Computed values

Within r2SCAN meta-GGA, Mn6Fe7 (I4/mmm) is found to have an enthalpy of formation of 0.13 eV atom⁻¹.

Within r2SCAN meta-GGA, the (001) surface of Sc2Ti3Si4 (P21/c) is found to have a surface energy per unit area of 2.02 J m⁻².